crystal & space group & case & method & V/N [Å3/atom] \\
\hline
Hf2AgCd & P4mm, No. 99 & +1.5% isotropic strain within the (001) plane & DFT (PBE) & 21 \\
GeSi2 & C2/m, No. 12 & +1.2% [100] uniaxial strain & optB86b-vdW & 22 \\